First-principles data

Task: estimate the r2SCAN meta-GGA result for TaV5Sn6 in Immm.
Answer: average bond length from Ta to its 10 closest atoms 2.802 Å